{"formula": "N2O adsorbed on Mo(110) precovered with 2.3 (Cp) per nm²", "case": "1.75 nm² cell", "xc": "r2SCAN+rVV10//rev-vdW-DF2", "remark": "the same calculation in rev-vdW-DF2 missed its lab check on clean surfaces; an adsorbed state may be short-lived; it may split as it lands", "ΔE_ads (negative for stable adsorption) [eV]": -3.50}